[r²SCAN] wurtzite GaN, complex of magnesium substituting for gallium and the lithium interstitial, q = 0: net atomic charge from Bader analysis for one Ga atom 3.6 Å from the center of the defect = 1.59 e, net atomic charge from Bader analysis for one N atom 3.8 Å from the center of the defect = -1.62 e, net atomic charge from Bader analysis for one Ga atom 4.0 Å from the center of the defect = 1.61 e, net atomic charge from Bader analysis for one Ga atom 4.1 Å from the center of the defect = 1.61 e
[PBEsol] fluorite CaF2, boron interstitial, in the lowest-energy configuration along its migration path (remark: a rival form or path lies close; not checked against measurements): relaxation volume in charge state -1 with the Fermi level at the valence band maximum = 22.5 Å^3, relaxation volume at charge -1, Fermi level at the bottom of the conduction band = 11.7 Å^3
[RPBE//r2SCAN+rVV10] gold (111) surface, bare before adsorption, with 4.6 × 10¹⁴ Cl atoms/cm² adsorbed, removal of one surface atom as AuCl3(g), lateral cell area of 0.87 nm² (remark: not checked against measurements; an upper bound): energy of removal at the most favourable site found, using surface ligands where any are needed = 1.76 eV
[DD-PBE0 on HSE06 geometries] ZrSiO4 (I41/amd), F on O's site next to P on Si's site, charge -1, spin 1/2, about C1 symmetry (remark: this charge is never the stable one): total fluorine spin population = 0.06 electrons, total oxygen spin population = 0.21 electrons, total phosphorus spin population = 0.04 electrons, total silicon spin population = 0.02 electrons, total zirconium spin population = 0.67 electrons